DFT results

- BiInSe₂ (R-3m, rhombohedral): r2SCAN+rVV10 number of electrons in occupied 4p states per Se atom 4.5, selenium 4p band centre (filled states only, Fermi level at zero) -3.49 eV
- InPdSr (Pbcm, orthorhombic): r2SCAN reflectivity for light of wavelength 450 nm 55 %, reflectivity for light of wavelength 550 nm 64 %, reflectivity for light of wavelength 633 nm 65 %, reflectivity for light of wavelength 650 nm 65 %
- Br₆HgTl₄ (P4/mnc, tetragonal): r2SCAN+rVV10 in-plane (ab) hole effective mass 0.88 m₀, c-axis hole effective mass 0.48 m₀
- Ga₃La₄Si (Pmm2, orthorhombic): r2SCAN normalized volume derivative of the magnetic moment, (V/M)(dM/dV) 0.54, bulk modulus 53.0 GPa
- Au₃Cl₈K₃ (C2/c, monoclinic): r2SCAN+rVV10 number of electrons in occupied 3p states per K atom 6.0, centroid of the occupied K 3p PDOS (E_VBM = 0) -13.16 eV, number of electrons in occupied 5d states per Au atom 9.4, centroid of the occupied Au 5d PDOS (E_VBM = 0) -3.39 eV, number of electrons in occupied 3p states per Cl atom 5.5, centroid of the occupied Cl 3p PDOS (E_VBM = 0) -3.23 eV
- IMo₃Se₃ (R-3, rhombohedral): r2SCAN EFG V_zz (Mo) 3.02 ×10²¹ V/m², Mo-site field-gradient asymmetry parameter 0.36, magnitude of the Mo quadrupole coupling constant 1.60 MHz, highest ν_NQR(Mo) 0.470 MHz, EFG V_zz (Se) 6.26 ×10²¹ V/m², Se-site field-gradient asymmetry parameter 0.90
- Ba2SnGe (Amm2): r2SCAN cell volume per atom 36.6 A^3/atom
- CoPd₂Pt (P4/mmm, tetragonal): r2SCAN local magnetic moment on Co 2.27 Bohr magnetons, local magnetic moment on Pd 0.36 Bohr magnetons, local magnetic moment on Pt 0.16 Bohr magnetons
- B₄MoTaW₂ (Pmm2, orthorhombic): r2SCAN number of electrons in occupied 2p states per B atom 2.5, boron 2p band centre (filled states only, Fermi level at zero) -5.81 eV
- Mg2Cu5Zn5 (Pmmm): r2SCAN worst-axis resistivity scaling figure of merit ρ_0 × λ 10.7 ×10⁻¹⁶ Ω m²
- CuNi₄Zn₃ (R-3m, rhombohedral): r2SCAN worst-axis resistivity scaling figure of merit ρ_0 × λ 10.5 ×10⁻¹⁶ Ω m²
- Ag₄Au₃ (Immm, orthorhombic): r2SCAN B_0 124 GPa
- α-Bi₂Se₃: GW (G0W0@r2SCAN) theoretical smallest valence-to-conduction band separation at the same k-point 0.85 eV, Z_VBM 0.76, renormalisation factor Z at the conduction-band minimum 0.79; vs observed: band gap = 0.27 eV (tetradymite, 298 K)
- C₃KMnN₃ (P2₁/c, monoclinic): r2SCAN number of electrons in occupied 3p states per K atom 6.0, centroid of the occupied K 3p PDOS (E_VBM = 0) -13.80 eV, number of electrons in occupied 3d states per Mn atom 5.5, centroid of the occupied Mn 3d PDOS (E_VBM = 0) -2.46 eV, number of electrons in occupied 2p states per C atom 2.5, centroid of the occupied C 2p PDOS (E_VBM = 0) -4.82 eV
- AgPSe4 (P-1): r2SCAN+rVV10 theoretical slope of the minimum direct gap vs. ln(V/V_0) 1.03 eV, bulk modulus 11.4 GPa
- Zr3Co (Pnma): r2SCAN unscreened intraband plasma energy 2.14 eV, smallest principal Drude plasma energy ħω_p 2.04 eV, energy of the lowest plasmon mode 16.65 eV, plasmonic quality factor −ε_1/ε_2 at 633 nm 0.05, opaque-surface solar absorptance α_sol 39 %, luminous transmittance of a 10 nm thick film 18 %